| compound | system | theory | average nearest-neighbour interatomic distance [Å] | shortest bond length from C to its first coordination sphere [Å] | maximum distance from C to its first-shell neighbors [Å] |
|---|---|---|---|---|---|
| antiperovskite AlLa3C | under +3.6% shear between [110] and [001] | DFT-PBEsol | 2.771 | 2.568 | 2.568 |